DFT results

formula; case; functional; remark; isotropic ¹⁷O hyperfine coupling a [MHz]; axial ¹⁷O hyperfine coupling b (A∥ = a + 2b) [MHz]; quadrupole coupling eQVzz/h of ¹⁷O [MHz]; net spin on the atom (in its Voronoi cell) [electrons]
monoclinic hafnium oxide; La_Hf–N_O center, charge -1, spin 1/2, on the O site with 4 Hf at a mean 2.20 Å, about C1 symmetry, nucleus: O with 4 Hf at 2.11 to 2.32 Å, 2.58 Å from the atom with the most spin; PBEsol on HSE06 geometries; this charge is never the stable one; -13.3; -7.10; -0.82; 0.044